crystal, space group, case, method, mean atomic volume [A^3/atom]
orthorhombic Ta₂AsP, Pmm2, "SL with (m, n) = (2, 2)", DFT (PBEsol), 16.3
Pt10CdIn, Cmmm, 1 + 1 superlattice, r2SCAN meta-GGA, 15.9
TaNbTe4, P3m1, 2 + 2 superlattice, r2SCAN+D3(BJ), 26.8
tetragonal YPt₂Ga₂, P4/nmm, -, r2SCAN meta-GGA, 18.3